MACE-MPA-0 (machine-learned potential) predicts that Zr3La4O12 [R-3] (+1% biaxial strain parallel to (0001), zero out-of-plane strain) has an E_strain of 3.540 meV atom⁻¹ and an average in-plane stress (tensile positive) of 3.941 GPa.
DFT (LDA) gives Cu2SrO2 [I4_1/amd] (+3% biaxial strain parallel to (001), zero out-of-plane strain) an E_strain of 12.45 meV atom⁻¹ and an average in-plane stress (tensile positive) of 4.504 GPa.
DFT-PBE predicts that ordered Sc0.75Ga0.25N [R-3m] (biaxially strained by -3.6% in the (0001) plane) has an E_strain of 45.72 meV atom⁻¹ and an average in-plane stress (tensile positive) of -19.53 GPa.
GFN1-xTB (tight binding) predicts that ordered Sn0.2Si0.8 [Cm] (biaxially strained by -1.2% in the (001) plane) has an E_strain of 3.273 meV atom⁻¹ and an average in-plane stress (tensile positive) of -1.802 GPa.
MACE-MPA-0 (machine-learned potential) predicts that CaNiSi2O6 [C2/c] (+1% uniaxial strain along [001]) has an E_strain of 0.562 meV atom⁻¹ and a uniaxial tensile stress (negative in compression) of 1.590 GPa.
DFT-PBEsol predicts that Zr3N2O3 [Cmc2_1] (biaxially strained by -1% in the (100) plane) has an E_strain of 2.719 meV atom⁻¹ and an average in-plane stress (tensile positive) of -2.908 GPa.
PET-OMAD-S (machine-learned potential) gives ordered Zr0.25Ti0.75Si2 [C222] (biaxially strained by +0.5% in the (001) plane) an E_strain of 0.761 meV atom⁻¹ and an average in-plane stress (tensile positive) of 1.661 GPa.
DFT-PBEsol predicts that Cs2O6IBr [Cm] (biaxially strained by -1% in the (001) plane) has an E_strain of 0.591 meV atom⁻¹ and an average in-plane stress (tensile positive) of -0.344 GPa.
SevenNet-0 (machine-learned potential) gives La2NiZnS6 [R-3] (+3% biaxial strain in the (0001) plane, other dimensions held) an E_strain of 19.13 meV atom⁻¹ and an average in-plane stress (tensile positive) of 4.878 GPa.
DFT-r2SCAN gives Ta4ZrC5 [C2/m] (biaxially strained by +2.4% in the (001) plane) (remark: doubtful) an E_strain of 27.54 meV atom⁻¹.
DFT-PBE gives rock-salt LiCl (uniaxial strain ∥ [111]: +2%) an E_strain of 1.284 meV atom⁻¹ and a uniaxial tensile stress (negative in compression) of 1.196 GPa.
PET-MAD-S 1.6 (machine-learned potential) predicts that GaAlAsSb [P3m1] (-1% biaxial strain in the (0001) plane) has an E_strain of 2.048 meV atom⁻¹ and an average in-plane stress (tensile positive) of -1.277 GPa.
rev-vdW-DF2 predicts that BN [P-6m2] (+1.6% biaxial strain in the (0001) plane) has an E_strain of 14.50 meV atom⁻¹ and an average in-plane stress (tensile positive) of 16.13 GPa.
DFT-PBEsol predicts that FeNaN [P6_3mc] (+1% biaxial strain parallel to (10-10), zero out-of-plane strain) has an E_strain of 1.670 meV atom⁻¹ and an average in-plane stress (tensile positive) of 2.095 GPa.
non-SCC DFTB (tight binding) gives coesite (SiO2) [C2/c] (biaxially strained by -1.5% in the (001) plane) an E_strain of 2.809 meV atom⁻¹ and an average in-plane stress (tensile positive) of -2.699 GPa.
PET-OMat-S (machine-learned potential) gives ordered Ge0.5Si0.5O2 [P321] (biaxially strained by -2% in the (0001) plane) an E_strain of 3.015 meV atom⁻¹ and an average in-plane stress (tensile positive) of -1.479 GPa.
MACE-MPA-0 (machine-learned potential) predicts that Al8Cu3Rh [C2] (biaxially strained by -1.2% in the (001) plane) has an E_strain of 2.349 meV atom⁻¹ and an average in-plane stress (tensile positive) of -2.096 GPa.
rigid-ion Morse (force field) predicts that ordered Mg0.5Zn0.5O [P3m1] (biaxially strained by +1% in the (0001) plane) has an E_strain of 1.041 meV atom⁻¹ and an average in-plane stress (tensile positive) of 1.338 GPa.
rigid-ion Morse (force field) gives ZnMg5O6 [C2/m] (+2% biaxial strain parallel to (001), zero out-of-plane strain) an E_strain of 9.028 meV atom⁻¹ and an average in-plane stress (tensile positive) of 7.238 GPa.
revPBE predicts that cubic TiBaO3 (biaxially strained by +1.6% in the (001) plane) has an E_strain of 5.890 meV atom⁻¹ and an average in-plane stress (tensile positive) of 4.317 GPa.
EAM (force field) gives CoPdNi2 [Pmm2] (-2.4% biaxial strain in the (010) plane) an E_strain of 15.04 meV atom⁻¹ and an average in-plane stress (tensile positive) of -8.928 GPa.
CHGNet 0.3.0 (machine-learned potential) predicts that Nb5MoN6 [P-6m2] (-3% biaxial strain in the (0001) plane, other dimensions held) has an E_strain of 37.67 meV atom⁻¹ and an average in-plane stress (tensile positive) of -23.11 GPa.
DFT-PBE predicts that Na4LiF5 [I4/mmm] (+2% biaxial strain in the (001) plane) has an E_strain of 2.821 meV atom⁻¹ and an average in-plane stress (tensile positive) of 1.758 GPa.
PET-OMat-S (machine-learned potential) predicts that NbFePb2O6 [P4/mmm] (shear strain of +3% between the [001] and [100] directions) has an E_strain of 2.225 meV atom⁻¹ and a τ of 1.924 GPa.